Simulation summary

When a near-interface Si dangling bond backed by three C, SiO2 on 4H-SiC(11-20) (0.8 Å into the 4H-SiC from interface 2, total charge +1, reaction: Si-H + H in a bond of the channel → bare Si + H2) is calculated with HSE06 + transition-state theory with a kT/h prefactor (remark: one path at one site in one model; an end point may not be fully relaxed; a higher saddle may be missing; more than one step, with one saddle converged; this method missed its lab check), the log10(k_rev/s⁻¹) with zero-point energy correction at 125 °C is -1.6 and the log10(k_rev/s⁻¹) with zero-point energy correction at 400 °C is 4.5.
When the reaction O-H* + EtI → O-C2H5* + HI (EtI = iodoethane) on a-HfO2 slab with 6.7 surface OH per nm² (1.19 nm² supercell) is calculated with ωB97M-V//r2SCAN+rVV10 (remark: r2SCAN+rVV10 missed its lab check on barriers; one patch of a glass that a learned potential made; the saddle may be that of another motion), the activation energy from the adsorbed state is 1.26 eV, the apparent barrier (transition state vs. separated reactants) is 0.34 eV and the largest local barrier along the path, from an on-path minimum is 1.32 eV.
When a C atom (in CO; bonded to O, and to 2 Si of the surface) of reacted CO (inserted into a surface Si-Si bond) on OH/H-terminated Si(100)-(2×1) (one of each per dimer, all OH on the same side of the dimer row) (coverage = 0.85/nm2) is calculated with r2SCAN on r2SCAN+rVV10 geometries (remark: other products may be lower; less sure, as electrons probably drifted into a level that the hole pulls down), the final-state partial charge on C from Bader analysis, including the charge of the core hole is -0.67 e and the screening electrons gained by the adsorbate with the core hole (Bader count, which overstates charge transfer) is 0.79.
We ran harmonic transition-state theory on rev-vdW-DF2 on the reaction ScCp3* + H* → ScCp2* + CpH* on Al/Sc-terminated Al3Sc(111) (remark: this method missed its lab check on barriers; only an estimate, as no saddle converged) and found that its log10 of the forward rate constant in s⁻¹ at 200 °C, per site at unit coverages is -6.4, its log10 of the forward rate constant in s⁻¹ at 300 °C, per site at unit coverages is -3.1, its log10 of the forward rate constant in s⁻¹ at 400 °C, per site at unit coverages is -0.7 and its log10 of the site-normalized backward rate constant in s⁻¹ at unit coverages, 300 °C is -2.1.
When S solutes at the symmetric Σ11 (113)[1-10] tilt boundary in fcc Cu (areal solute density 1.18 atoms/nm²) is calculated with DFT-PBEsol (remark: the same calculation in r2SCAN missed its lab check), the segregation energy at the most stable site, relative to the most stable site in bulk Cu (negative = bound) is -0.35 eV.
When an O atom (bonded to 3 In; 3.12 Å from the defect) at an O vacancy holding one H (charge +1; as H on metal; the missing O was bonded to 2 In, 1 Ga and 1 Zn; nearest metals Zn at 2.1 Å, Ga at 2.2 Å, In at 2.6 Å, In at 2.7 Å and Ga at 3.3 Å) in low-density non-crystalline InGaZnO4 (mass density 4.75 g/cm³) is calculated with DFT-r2SCAN (remark: not checked against measurements; a learned potential made the glass; without the cell's charged background, about 0.2 eV higher per unit of positive charge; with the core hole its sign may differ), the initial-state ΔBE(O 1s) vs. the O mean in the defect-free film is 0.17 eV and the initial-state O 1s core-level shift (CLS) from the same atom's binding energy in the pristine structure is 0.25 eV.
When an ordered monolayer of the thiol C11H24S (R-SH → RS* + H*, R = undecyl, H* on a surface anion) on clean TiO2 anatase (101) is calculated with rev-vdW-DF2 (remark: this kind of calculation missed its lab check; at one density or more, protons moved, so the layer isn't quite the equation's product), the packing density with the lowest energy per molecule among 2.58, 3.45 and 5.17 is 2.58 molecules/nm².
When a Ta substitutional on Cd (TaCd) in greenockite (CdS) is calculated with DFT-HSE06, the shortest Ta–S separation, defect charge +3 is 2.28 Å, the Ta off-site displacement, q = +3 is 0.02 Å, the shortest Ta–S separation, defect charge +2 is 2.36 Å and the Ta off-site displacement, q = +2 is 0.03 Å.
We ran DFT-r2SCAN on F on O's site in amorphous In-Ga-Zn oxide (In:Ga:Zn = 2:2:1) (mean over sites) (remark: a learned potential made the glass; not checked against measurements; some sites trap no further electrons; some of its traps are shallow in r2SCAN, and may ionise in a larger cell) and found that its (1+/1−) CTL below the CBM is -0.88 eV.
When (cyclopentadienyl)tris(dimethylamido)hafnium adsorbed on ruthenium (0001) with 100% of its fcc hollows filled by adsorbed H (at a gas pressure of 10 Pa, in a 1.01 nm² simulation cell) is calculated with transition-state theory on rev-vdW-DF2//r2SCAN+rVV10 (remark: not checked against measurements; a lower, reacted state exists; another reaction may be faster), the log10 θ_eq of the intact molecule at 250 °C, neglecting reactions is -7.8.
When a Ga atom (bonded to 6 O; to 5 O without the defect; 3.77 Å from the defect) at an O vacancy holding one H (charge +1; as H on metal; the missing O was bonded to 3 Ga; nearest metals Ga at 1.9 Å, Ga at 2.2 Å, Ga at 2.3 Å, Ga at 3.3 Å and Ga at 3.7 Å) in a-Ga2O3 is calculated with DFT-r2SCAN (remark: such values missed their lab check; a learned potential made the glass), the ⁷¹Ga C_Q is 28.1 MHz and the quadrupole asymmetry parameter η is 0.11.
When non-polar orthorhombic (Pbcn) HfO2 with Be on 6.25% of the cation sites and compensating vacancies on 3.12% of the O sites (stress-free, one quasi-random Hf30Be2O62 cell) is calculated with r2SCAN+rVV10, the crystal volume per cation-sublattice site is 35.92 Å³.
We ran r2SCAN+rVV10 on cerium-doped tetragonal-phase ZrO2 (P42/nmc), doping level 6.25% of cation sites (zero external stress, random alloy modelled by one Zr30Ce2O64 SQS) (remark: not checked against measurements) and found that its Hill average of the bulk modulus, K_H is 191 GPa and its isotropic aggregate shear modulus, (G_V + G_R)/2 is 77 GPa.
When aqueous [Zn(HPO4)(H2O)5] (octahedral, singlet, ligand bound by 1 phosphoryl O, protonated at phosphoryl O; ligand, in any protonation state: phosphate) is calculated with B3LYP-D4/C-PCM with no outer waters, the highest ν_harm is 3829 cm^-1.
When aqueous Si-N acid hydrolysis of Si(NH2)2F-NHSiH3 (SiN cluster model) with H3O⁺ (6 additional explicit water molecules, 1 M etchant, associative mechanism) is calculated with r2SCAN-D4/SMD//B3LYP-D4 (remark: this method missed its lab check), the ΔG (separated reactants → TS4, Si–O bond forms, T = 25 °C) is -40.2 kJ/mol, the ΔG of adduct intermediate IM4 with respect to the separate reactants at 25 °C is -65.9 kJ/mol, the G_rel of the 5th intermediate (adduct, T = 25 °C, referenced to separated reactants) is -50.4 kJ/mol, the Gibbs energy of the sixth transition state relative to the separated reactants (2 H transfers, 25 °C) is -47.9 kJ/mol, the free energy of the sixth intermediate, an adduct, with respect to the isolated reactants at 25 °C is -97.5 kJ/mol and the Gibbs energy of the seventh transition state relative to the separated reactants (Si-N breaks, 25 °C) is -78.3 kJ/mol.
We ran rev-vdW-DF2 on the reaction Ni(acac)2* → Ni(CH3C(O)CC(CH3)O)(acac)* + H* on Al/Ni-terminated NiAl(110) precovered with 21.9 Ni per nm² (1.64 nm² cell, acac: acetylacetonate) (remark: this method missed its lab check on clean surfaces' barriers; the program warned about an electronic state; the surface itself rearranges) and found that its reaction barrier measured from the adsorbed reactant is 1.30 eV.